DFT results

| Crystal | System | Functional | Remark | Segregation energy at the most stable site, relative to a substitutional site in bulk W (negative = favorable segregation) [eV] |
|---|---|---|---|---|
| W(Ag) Σ3 (112)/[1-10] symmetric tilt grain boundary, bcc W host with Ag at the boundary | one solute atom per 0.74 nm² | GGA-PBEsol | the same calculation in r2SCAN missed its lab check | -0.48 |